Sr3TiO5 (Pmmn, no. 59); DFT (r2SCAN); calculated least direct gap 3.30 eV
Sc5Cu4Ag (105) surface (P4/mmm, no. 123); r²SCAN+rVV10; work function 3.69 eV
HfTa2Te6 (C2/m); r²SCAN+rVV10 (remark: the magnetic order is undecided); largest atomic moment 0.19 μB; magnetisation 0.03 T; size of the spin polarisation at Fermi level 2 %; lead of parallel spins over the best other order 0.0 meV per magnetic atom
ZnSnBiAs (R3m), (01-12) surface; BEEF-vdW, on RPBE's structures (remark: relaxed again to a volume 10% larger than its try's); adsorption energy of O by BEEF-vdW 0.73 eV
Ca2Hf7O16 (R-3, no. 148), Co interstitial; DFT (r2SCAN); binding energy of one added Co atom -4.40 eV; volume that one added Co atom takes up 8.7 Å³; change of the cell's net moment with one Co atom added 1 μB
LuGaO3 (11-20) surface (P6_3cm, no. 185); DFT (r2SCAN); ionization potential 6.21 eV
Ti4As3 (211) surface (I-43d, no. 220); DFT (PBEsol); surface energy 1.67 J/m²
Ba5In2O2 (20-1) surface (C2/m, no. 12); r²SCAN+rVV10; surface energy 0.51 J/m²
BaSe2S (P-42_1m, no. 113); r²SCAN+rVV10; density 4.96 g/cm³; energy above competing phases 52 meV/atom; cohesive energy 3.91 eV/atom
WC-type chromium monocarbide (21-31) surface, no spin; DFT (r2SCAN); surface energy 3.51 J/m²
Mn3FeGe2 (Ibam, no. 72); r²SCAN+rVV10 (remark: 49% if the elements aren't told apart); share of the equilibrium shape on its main form of face 27 %
CoF2 (P42/mnm); DFT (r2SCAN); energy of formation -2.24 eV per atom [measured: formation enthalpy -692 kJ/mol (single crystal, 298 K)]
Cs2Au3Sn (Pmma); DFT (r2SCAN); volume 31.4 Å³ per atom
Zr5PdSb3 (P6_3/mcm, no. 193), no spin; DFT (r2SCAN); density 8.07 g/cm³; cohesive energy 5.29 eV/atom; states at Fermi level 0.608 per eV per atom
PtB (R-3m); DFT (r2SCAN); density 14.69 g/cm³; energy above competing phases 13 meV/atom; cohesive energy 6.14 eV/atom; states at Fermi level 0.19 per eV per atom [measured: PtB (hexagonal, P63/mmc): density 17.25 g/cm³ (theoretical density)]
chromium monogermanide (110) surface (P2_13, no. 198); DFT (r2SCAN); work function 4.69 eV